Computed values

When a vacuum-separated ZrO2 (110) slab containing 8 cation planes and constructed from the non-centrosymmetric orthorhombic structure (space group Pca2_1) (unpassivated film, in-plane lattice biaxially strained by -3%, c is the polar axis) is calculated with r2SCAN+rVV10 (remark: not checked against measurements; it may have no barrier to the lower form; only metastable), the σ_surf along the 4.93 Å cell vector (tension-positive convention) is -3.96 N/m, the surface stress τ transverse to the 4.93 Å unit-cell edge (τ > 0 tensile) is 7.24 N/m and the absolute value of the shear surface stress τxy with x parallel to the 4.93 Å lattice vector is 0.51 N/m.